First-principles data

## Mn1 Pb1 Y1 (P63/mmc), keeping the ScMnPb lattice
r2SCAN meta-GGA results
density of states within about 0.2 eV of the Fermi level: 0.743 states/eV per atom
spin polarisation near the Fermi level: -43.02 %
largest spin moment on one atom: 3.871 μB

## Mn1 Ta3 (Cmmm), keeping the W3Mn lattice
HSE03 results
density of states within about 0.2 eV of the Fermi level: 0.672 states/eV per atom
mean Fermi velocity: 5.632 10⁵ m/s